Simulation summary

[r2SCAN+rVV10] Bi1 S1 Sb1 Se2 (space group Pnma): theoretical band-gap energy = 1.10 eV
[r2SCAN] As4 Na2 Sn1 Zn3 (space group Cm): theoretical band-gap energy = 0.00 eV
[GW (G₀W₀@r2SCAN)] As1 Au2 K5 O4 (space group P-42m), start: r²SCAN: theoretical band-gap energy = 2.60 eV
[HSE06] CaLa2S4 (calcium lanthanum sulphide) (space group I-42d): theoretical band-gap energy = 3.06 eV; vs expt.: CaLa2S4 (Th3P4 type, I-43d): band gap = 2.7 eV (powder)
[HSE06] B1 O4 V1 (space group I4_1/amd): theoretical band-gap energy = 2.39 eV
[HSE06] Al1 Na1 S4 Si1 (space group I-4): theoretical band-gap energy = 4.87 eV
[r2SCAN] PbPtSe (space group P3121): theoretical band-gap energy = 0.00 eV
[HSE06] La17 O48 Sc15 (space group P-1): theoretical band-gap energy = 5.73 eV
[r2SCAN] S6 Ta2 Ti1 (space group P-31m): theoretical band-gap energy = 0.00 eV
[HSE06] Ge1 Hf1 Se1 (space group P4/nmm): theoretical band-gap energy = 0.00 eV
[r2SCAN] B6 In1 K5 O12 (space group C2): theoretical band-gap energy = 3.51 eV
[r2SCAN] Ag1 Ge1 Yb1 (space group P-62m): theoretical band-gap energy = 0.00 eV; vs expt.: band gap = 0 eV (ZrNiAl type, a metal, no gap)